crystal, space group, case, functional, remark, defect formation enthalpy with the Fermi energy at midgap [eV]
B1 SrSe, -, "O on the Se site, under the most favorable growth conditions for the defect", r²SCAN+rVV10 with HSE06 band edges, -, 1.38
Cs2Te2, Pbam, "I on the Te site, under the most favorable growth conditions for the defect", r²SCAN+rVV10 with HSE06 band edges, -, 0.94
K2LiAlP2, Ibam, "Si on the Al site, under the most favorable growth conditions for the defect", r²SCAN with HSE06 band edges, -, 0.33
chalcopyrite CuInS2, I-42d, "S interstitial, under the most favorable growth conditions for the defect", r²SCAN with HSE06 band edges, -, 1.88
chalcopyrite ZnSiAs2, I-42d, "Si vacancy, under the most favorable growth conditions for the defect", r²SCAN with HSE06 band edges, further charges may be stable, 2.17
Zn2TaN3, Cmc21, "Li on the Zn site, host decomposition products as atomic reservoirs", r²SCAN with HSE06 band edges, further charges may be stable, 1.28
Ca6Bi2AsP, P21/c, "Co on Ca's site, site 4e at 0.14 0.04 0.25, in the growth that favours it most", r²SCAN+rVV10 with HSE06 band edges, -, 2.04
CsTmS2, R-3m, "Mg on Tm's site, in the growth that favours it most", r²SCAN+rVV10 with HSE06 band edges, -, 0.52
chalcopyrite ZnGeAs2, -, "C on the As site, under the most favorable growth conditions for the defect", r²SCAN with HSE06 band edges, -, 2.04
stannite Cu2ZnSiS4, -, "F on the S site, under the most favorable growth conditions for the defect", r²SCAN with HSE06 band edges, -, 1.81
ZnBeTe2, Pmn21, "Li on Be's site, in the growth that favours it most", r²SCAN+rVV10 with HSE06 band edges, -, -0.25
LiTlHPO3, C2, "Tl vacancy, host decomposition products as atomic reservoirs", r²SCAN+rVV10 with HSE06 band edges, further charges may be stable, 0.96